Computed values

Formula	Space group	Method	Result
tetragonal Na3Ba(O2)4	I4/mmm	DFT (r2SCAN)	unscreened intraband plasma energy 1.54 eV; smallest principal value of unscreened ħω_p 0.92 eV; first (lowest) plasmon energy 1.89 eV; transparency window width above the plasmon energy 8.04 eV; solar absorptance αs (opaque) 58 %; T_vis of a 10 nm film 100 %
orthorhombic Ba3In2Si2	Immm	DFT (r2SCAN)	unscreened intraband plasma energy 2.09 eV; smallest principal value of unscreened ħω_p 0.68 eV; first (lowest) plasmon energy 10.29 eV; interband absorption edge 0.31 eV; solar absorptance αs (opaque) 59 %; T_vis of a 10 nm film 30 %
tetragonal MgHfIrPt	I-4m2	DFT (r2SCAN)	unscreened intraband plasma energy 5.22 eV; smallest principal value of unscreened ħω_p 2.15 eV; first (lowest) plasmon energy 14.69 eV; localised surface plasmon Q factor (−ε1/ε2) for 633 nm light 0.32; solar absorptance αs (opaque) 37 %; T_vis of a 10 nm film 31 %
hexagonal MgGa4Al	P-6m2	DFT (r2SCAN)	unscreened intraband plasma energy 6.58 eV; smallest principal value of unscreened ħω_p 5.65 eV; first (lowest) plasmon energy 13.96 eV; localised surface plasmon Q factor (−ε1/ε2) for 633 nm light 0.54; solar absorptance αs (opaque) 23 %; T_vis of a 10 nm film 7 %